Relaxed structures from a DFT study of Ca on Zr's site next to Si on Zr's site in ZrO2 (P21/c)

They can include metastable forms and reference structures, such as a clean host or a free molecule. Learned potentials proposed many of the starting structures, and made any amorphous part.

A periodic cell (CaO96SiZr46, charge -2), relaxed in HSE06:
144
Lattice="-4.2653 -10.3944 -5.2491 4.2653 -10.3944 5.2491 -11.1837 5.1972 5.2491" pbc="T T T"
Zr -3.358 -10.172 -3.707
O -5 -9.111 -2.837
O -4.578 -6.421 -2.59
O -4.472 -11.725 -2.503
O -2.521 -14.619 -1.854
O -2.542 -9.595 -1.911
O -7.759 -9.492 -1.858
O -2.623 -4.38 -1.742
Zr -6.013 -10.564 -1.528
Zr -6.058 -5.419 -1.52
Zr -3.781 -13.213 -1.11
Zr -8.951 -8.017 -1.112
Ca -3.742 -7.932 -1.132
O -2.082 -17.267 -0.78
O -7.234 -12.088 -0.797
O -2.085 -12.1 -0.776
O -12.406 -6.909 -0.823
O -7.265 -6.892 -0.787
O -1.732 -7.018 -0.31
O -0.255 -19.507 -0.177
O -5.36 -14.326 -0.11
O -0.21 -14.348 -0.102
O -10.522 -9.138 -0.15
O -10.527 -3.933 -0.143
O -5.381 -3.893 -0.127
O -0.279 -3.901 -0.093
O -5.486 -9.195 -0.037
O -4.901 -11.683 0.121
O -10.077 -6.462 0.111
O -4.986 -6.375 0.164
O -13.344 -3.521 0.748
O -3.029 -13.902 0.788
O -8.215 -8.678 0.788
O -8.188 -3.504 0.772
O -3.043 -3.521 0.787
O -3.123 -8.675 0.957
Zr -1.342 -17.967 1.108
Zr -6.487 -12.769 1.082
Zr -1.339 -12.743 1.101
Zr -11.632 -7.596 1.082
Zr -6.463 -7.593 1.087
Zr -11.653 -2.39 1.109
Zr -6.482 -2.386 1.104
Zr -1.332 -2.37 1.114
Si -1.888 -7.664 1.217
Zr 0.864 -10.099 1.433
Zr -4.25 -15.36 1.536
Zr -9.381 -10.17 1.522
Zr -4.324 -10.189 1.535
Zr -9.384 -4.989 1.524
Zr -4.255 -4.981 1.526
Zr 0.905 -5.004 1.52
Zr -4.223 0.238 1.48
Zr 0.9 -15.409 1.584
O -2.578 -11.279 1.839
O -12.821 -6.139 1.771
O -7.688 -6.114 1.846
O -7.686 -0.889 1.807
O -2.563 -0.904 1.822
O -2.621 -16.521 1.854
O -7.684 -11.297 1.85
O -2.516 -6.309 1.949
O -12.922 -1.047 2.033
O -0.828 -8.592 2.165
O -10.939 -3.867 2.441
O -5.829 -14.25 2.503
O -0.635 -14.18 2.517
O -10.947 -9.065 2.499
O -5.792 -3.883 2.483
O -0.682 -3.824 2.515
O -5.804 1.324 2.454
O -5.857 -9.051 2.555
O -10.475 -11.725 2.743
O -5.371 -11.728 2.748
O -0.251 -11.604 2.74
O -10.48 -6.555 2.735
O -5.356 -1.352 2.731
O -10.516 -1.344 2.691
O -5.389 -16.925 2.759
O -5.354 -6.534 2.768
O -0.052 -6.281 2.927
O 1.527 -9.449 3.341
O -8.635 -14.671 3.388
O -3.49 -14.67 3.408
O -8.634 -9.496 3.424
O -8.599 -4.295 3.383
O -3.452 -4.308 3.375
O -8.629 0.891 3.407
O -3.555 -9.531 3.466
Zr -6.947 -15.816 3.726
Zr -12.058 -10.598 3.721
Zr -6.939 -10.604 3.744
Zr -1.86 -10.632 3.737
Zr -12.077 -5.427 3.674
Zr -6.944 -5.43 3.722
Zr -6.916 -0.228 3.702
Zr -1.736 -5.419 3.759
Zr -12.016 -0.289 3.843
Zr -9.856 -13.209 4.147
Zr 0.459 -13.205 4.147
Zr 0.449 -7.902 4.098
Zr -4.658 -2.821 4.131
Zr -4.716 -13.22 4.152
Zr -9.849 -8.023 4.173
Zr -4.703 -8.007 4.179
Zr -9.831 -2.794 4.153
Zr -9.859 2.372 4.166
O 2.133 -12.065 4.443
O -8.013 -1.763 4.401
O -8.162 -12.053 4.51
O -2.995 -12.099 4.466
O -8.137 -6.91 4.483
O -3.007 -6.88 4.502
O -1.114 -9.107 5.011
O -11.227 -4.073 4.989
O -6.218 -3.945 5.11
O -6.277 -9.132 5.169
O -10.555 -1.086 5.217
O -10.926 -11.672 5.369
O -5.809 -11.663 5.363
O -0.671 -11.653 5.369
O -10.93 -6.531 5.398
O -5.818 -6.472 5.396
O -0.686 -6.461 5.412
O -5.745 -1.258 5.367
O -10.982 3.939 5.358
O 1.192 -8.667 5.995
O -9.023 -3.477 6.022
O -3.907 -3.512 6.014
O -9.079 1.706 6.011
O -9.054 -8.735 6.079
O -3.943 -8.689 6.057
Zr -7.342 -2.358 6.327
Zr -7.396 -7.573 6.378
Zr -2.242 -7.572 6.353
Zr -5.145 -10.178 6.792
Zr -5.14 -4.972 6.767
O -8.61 -6.05 7.055
O -3.445 -6.095 7.09
O -8.514 -0.881 7.083
O -6.711 -3.857 7.73
O -6.711 -9.073 7.796
O -6.295 -6.518 8.007
Zr -7.874 -5.387 8.947

A periodic cell (CaO96SiZr46, charge -2), relaxed in DD-r2SCAN (20.6% exact exchange):
144
Lattice="-4.2734 -10.3983 -5.2344 4.2734 -10.3983 5.2344 -11.1317 5.1992 5.2344" pbc="T T T"
Zr -3.37 -10.181 -3.693
O -5.008 -9.113 -2.818
O -4.577 -6.431 -2.581
O -4.469 -11.735 -2.5
O -2.57 -9.625 -1.875
O -2.541 -14.646 -1.823
O -7.766 -9.518 -1.831
O -2.644 -4.403 -1.713
Zr -6.007 -10.565 -1.521
Zr -6.048 -5.417 -1.511
Zr -3.784 -13.213 -1.102
Zr -8.936 -8.016 -1.104
Ca -3.74 -7.934 -1.124
O -2.069 -17.299 -0.796
O -7.208 -12.114 -0.809
O -2.069 -12.132 -0.791
O -12.363 -6.936 -0.838
O -7.237 -6.917 -0.801
O -1.724 -7.044 -0.312
O -0.267 -19.518 -0.164
O -0.224 -14.355 -0.091
O -5.359 -14.334 -0.1
O -10.505 -9.144 -0.138
O -10.51 -3.937 -0.13
O -5.378 -3.896 -0.116
O -0.29 -3.906 -0.084
O -5.478 -9.199 -0.033
O -4.887 -11.685 0.118
O -10.046 -6.463 0.109
O -4.969 -6.376 0.161
O -3.044 -13.881 0.813
O -8.208 -8.662 0.807
O -13.324 -3.503 0.77
O -8.184 -3.481 0.794
O -3.049 -3.504 0.806
O -3.142 -8.647 0.986
Zr -1.34 -17.98 1.11
Zr -6.469 -12.78 1.083
Zr -1.335 -12.757 1.1
Zr -11.599 -7.603 1.083
Zr -6.444 -7.599 1.086
Zr -11.618 -2.397 1.11
Zr -6.463 -2.392 1.104
Zr -1.329 -2.377 1.116
Si -1.887 -7.664 1.22
Zr 0.859 -10.111 1.436
Zr -4.242 -15.371 1.537
Zr -9.356 -10.179 1.521
Zr -4.311 -10.196 1.532
Zr -9.359 -4.996 1.525
Zr -4.242 -4.989 1.526
Zr 0.904 -5.007 1.522
Zr -4.215 0.231 1.481
Zr 0.896 -15.421 1.583
O -12.763 -6.112 1.748
O -2.596 -16.503 1.83
O -7.646 -11.281 1.83
O -2.548 -11.252 1.812
O -7.649 -6.094 1.825
O -7.646 -0.865 1.785
O -2.54 -0.886 1.802
O -2.491 -6.293 1.93
O -12.874 -1.035 2.02
O -0.843 -8.598 2.175
O -10.914 -3.867 2.449
O -5.818 -14.253 2.507
O -0.639 -14.191 2.52
O -10.918 -9.066 2.503
O -5.779 -3.884 2.486
O -0.683 -3.827 2.519
O -5.793 1.326 2.46
O -5.842 -9.053 2.554
O -5.36 -16.934 2.749
O -10.433 -11.734 2.733
O -5.344 -11.736 2.738
O -0.238 -11.619 2.731
O -10.438 -6.56 2.727
O -5.329 -1.353 2.72
O -10.477 -1.347 2.686
O -5.327 -6.539 2.759
O -0.041 -6.291 2.913
O -8.62 -14.7 3.402
O -3.492 -14.701 3.424
O -8.617 -9.522 3.435
O 1.513 -9.476 3.354
O -8.585 -4.318 3.398
O -3.449 -4.329 3.387
O -8.613 0.869 3.421
O -3.556 -9.562 3.482
Zr -6.917 -15.818 3.72
Zr -12.014 -10.599 3.715
Zr -6.909 -10.604 3.737
Zr -1.842 -10.628 3.726
Zr -12.033 -5.425 3.671
Zr -6.915 -5.427 3.716
Zr -6.889 -0.224 3.696
Zr -1.722 -5.419 3.751
Zr -11.977 -0.287 3.839
Zr -9.819 -13.211 4.14
Zr -4.692 -13.22 4.144
Zr 0.466 -13.206 4.139
Zr 0.455 -7.903 4.089
Zr -4.637 -2.818 4.123
Zr -9.812 -8.022 4.163
Zr -4.682 -8.006 4.169
Zr -9.799 -2.792 4.15
Zr -9.822 2.378 4.157
O -2.955 -12.126 4.433
O 2.154 -12.093 4.416
O -7.969 -1.785 4.374
O -8.112 -12.079 4.484
O -8.087 -6.936 4.456
O -2.972 -6.906 4.475
O -1.107 -9.113 5.01
O -11.191 -4.079 4.991
O -6.195 -3.949 5.105
O -6.253 -9.138 5.163
O -10.509 -1.084 5.208
O -5.771 -11.665 5.348
O -0.646 -11.656 5.349
O -5.71 -1.257 5.348
O -10.929 3.943 5.341
O -10.875 -11.675 5.353
O -10.877 -6.534 5.381
O -5.78 -6.473 5.378
O -0.663 -6.463 5.394
O 1.189 -8.652 6.001
O -8.998 -3.457 6.03
O -3.896 -3.492 6.02
O -9.053 1.733 6.019
O -9.025 -8.722 6.083
O -3.934 -8.668 6.065
Zr -2.216 -7.582 6.339
Zr -7.303 -2.365 6.312
Zr -7.355 -7.582 6.365
Zr -5.112 -10.187 6.776
Zr -5.107 -4.98 6.753
O -8.551 -6.035 7.021
O -8.45 -0.856 7.047
O -3.396 -6.074 7.054
O -6.676 -3.857 7.719
O -6.677 -9.077 7.784
O -6.245 -6.523 7.982
Zr -7.823 -5.384 8.926

A periodic cell (CaO96SiZr46, charge -2), relaxed in r2SCAN:
144
Lattice="-4.2817 -10.4501 -5.2588 4.2817 -10.4501 5.2588 -11.1779 5.2251 5.2588" pbc="T T T"
Zr -3.379 -10.226 -3.712
O -5.026 -9.157 -2.83
O -4.585 -6.465 -2.59
O -4.478 -11.793 -2.51
O -2.579 -9.674 -1.88
O -2.548 -14.723 -1.825
O -7.791 -9.57 -1.835
O -2.652 -4.428 -1.716
Zr -6.024 -10.622 -1.526
Zr -6.066 -5.448 -1.517
Zr -3.798 -13.284 -1.109
Zr -8.968 -8.061 -1.112
Ca -3.759 -7.98 -1.128
O -2.075 -17.389 -0.804
O -7.232 -12.177 -0.818
O -2.076 -12.195 -0.799
O -12.405 -6.975 -0.847
O -7.26 -6.956 -0.81
O -1.735 -7.082 -0.321
O -0.271 -19.617 -0.165
O -5.381 -14.406 -0.102
O -0.228 -14.427 -0.092
O -10.545 -9.19 -0.14
O -10.551 -3.958 -0.132
O -5.4 -3.918 -0.118
O -0.294 -3.928 -0.086
O -5.501 -9.244 -0.036
O -4.901 -11.742 0.119
O -10.078 -6.494 0.11
O -4.982 -6.41 0.163
O -3.056 -13.946 0.822
O -8.238 -8.702 0.815
O -13.374 -3.515 0.779
O -8.214 -3.496 0.802
O -3.061 -3.519 0.814
O -3.156 -8.688 0.99
Zr -1.344 -18.066 1.117
Zr -6.492 -12.839 1.09
Zr -1.34 -12.814 1.108
Zr -11.639 -7.636 1.091
Zr -6.466 -7.633 1.094
Zr -11.659 -2.404 1.117
Zr -6.485 -2.4 1.112
Zr -1.332 -2.384 1.123
Si -1.895 -7.699 1.223
Zr 0.859 -10.158 1.443
Zr -4.26 -15.443 1.542
Zr -9.394 -10.225 1.526
Zr -4.331 -10.244 1.538
Zr -9.396 -5.016 1.53
Zr -4.259 -5.009 1.531
Zr 0.902 -5.029 1.526
Zr -4.234 0.237 1.484
Zr 0.894 -15.493 1.588
O -12.81 -6.137 1.75
O -2.606 -16.581 1.833
O -7.675 -11.333 1.833
O -2.558 -11.304 1.816
O -7.679 -6.122 1.828
O -7.676 -0.868 1.79
O -2.551 -0.887 1.804
O -2.5 -6.32 1.934
O -12.92 -1.033 2.023
O -0.844 -8.634 2.183
O -5.846 -14.323 2.518
O -0.649 -14.261 2.529
O -10.964 -9.11 2.514
O -10.959 -3.884 2.46
O -5.806 -3.903 2.496
O -0.692 -3.845 2.529
O -5.82 1.333 2.47
O -5.87 -9.097 2.565
O -10.469 -11.793 2.747
O -0.239 -11.679 2.745
O -10.476 -6.593 2.74
O -10.513 -1.354 2.701
O -5.348 -1.362 2.734
O -5.379 -17.02 2.763
O -5.362 -11.795 2.752
O -5.347 -6.573 2.772
O -0.04 -6.32 2.927
O -8.655 -14.778 3.424
O -3.509 -14.777 3.444
O 1.515 -9.526 3.374
O -3.466 -4.353 3.408
O -8.62 -4.342 3.419
O -8.648 0.869 3.442
O -8.653 -9.572 3.457
O -3.572 -9.61 3.501
Zr -6.944 -15.902 3.739
Zr -12.059 -10.656 3.735
Zr -1.852 -10.687 3.746
Zr -12.081 -5.457 3.689
Zr -6.943 -5.459 3.735
Zr -6.916 -0.231 3.716
Zr -6.937 -10.661 3.756
Zr -1.731 -5.451 3.771
Zr -12.024 -0.292 3.859
Zr 0.449 -7.946 4.104
Zr -4.661 -2.837 4.14
Zr -9.861 -13.282 4.156
Zr -4.717 -13.291 4.161
Zr 0.46 -13.276 4.156
Zr -9.855 -8.066 4.181
Zr -4.705 -8.05 4.187
Zr -9.842 -2.81 4.167
Zr -9.863 2.385 4.174
O -2.972 -12.19 4.45
O 2.157 -12.157 4.43
O -8.005 -1.796 4.391
O -8.144 -12.144 4.498
O -8.122 -6.974 4.472
O -2.987 -6.945 4.491
O -1.119 -9.16 5.032
O -11.244 -4.097 5.014
O -6.227 -3.969 5.128
O -6.286 -9.184 5.186
O -10.553 -1.094 5.237
O -10.917 -11.732 5.379
O -5.795 -11.723 5.375
O -0.652 -11.715 5.376
O -10.92 -6.565 5.407
O -5.804 -6.505 5.405
O -0.669 -6.495 5.42
O -5.734 -1.262 5.374
O -10.972 3.963 5.368
O 1.185 -8.691 6.034
O -9.065 -8.762 6.118
O -3.955 -8.709 6.098
O -9.038 -3.471 6.061
O -3.918 -3.505 6.054
O -9.093 1.744 6.052
Zr -7.336 -2.372 6.344
Zr -7.387 -7.616 6.397
Zr -2.23 -7.615 6.371
Zr -5.14 -10.233 6.807
Zr -5.136 -5 6.782
O -8.589 -6.061 7.048
O -3.416 -6.101 7.082
O -8.489 -0.857 7.076
O -6.714 -9.121 7.819
O -6.713 -3.875 7.754
O -6.274 -6.556 8.022
Zr -7.86 -5.416 8.97
